DFT results

Experiment gives Fe3O4 (magnetite, Fd-3m) a formation enthalpy of -1117.1 kJ/mol, or -1.654 eV/atom (298 K). iron(II,III) oxide (#216) was studied in DFT (PBEsol), where its heat of formation equals -1.2 eV/atom.
SrCu2Al2O6 (I4/mcm) was studied in WC, where its heat of formation equals -1.8 eV/atom.
Within vdW-DF, TiCrCo2Sb2 (#160) (remark: doubtful: it includes the strain energy of another functional's geometry) is found to have a heat of formation of -0.1 eV/atom.
Ni3Cu3Sn2 (R-3m) was studied in DFT (LDA) (remark: doubtful: it includes the strain energy of another functional's geometry), where its heat of formation equals -0.1 eV/atom.
lanthanum lutetium oxide (#156) was studied in DFT (PBEsol), where its heat of formation equals -3.6 eV/atom.
Experiment gives Ge2Sb2Te5 (P-3m1) a formation enthalpy of -96.16 kJ/mol (layered tetradymite-like, 298 K, silver-saturated, extrapolated from 455-505 K, EMF of galvanic cells). trigonal GST was studied in rev-vdW-DF2, where its heat of formation equals -0.1 eV/atom.
Within DFT (PBEsol), LaCoSb3 (#12) is found to have a heat of formation of -0.4 eV/atom.
Within DFT (PBE), Ge3Sn3N8 (#6) is found to have a heat of formation of 0.3 eV/atom.
Within SevenNet-0 (machine-learned potential), SrAl2NbO6 (#121) is found to have a heat of formation of -2.7 eV/atom.
CuWMoAl (#216) was studied in DFT (PBE), where its heat of formation equals 0.2 eV/atom.
Within DFT (LDA), Zn6S5Se (#156) is found to have a heat of formation of -0.8 eV/atom.
GeSb2SeTe3 (#160) was studied in rVV10, where its heat of formation equals -0.1 eV/atom.
WMo2ReS8 (P-6m2) was studied in PBE+D3(BJ), where its heat of formation equals -0.8 eV/atom.
Within DFT (PBEsol), Nb3CP2 (R32) is found to have a heat of formation of -0.6 eV/atom.
NbWAl2N4 (#156) was studied in PET-MAD-S 1.6 (machine-learned potential), where its heat of formation equals -1.0 eV/atom.
Within MACE-MPA-0 (machine-learned potential), ScCo6Ge6 (#191) is found to have a heat of formation of -0.4 eV/atom.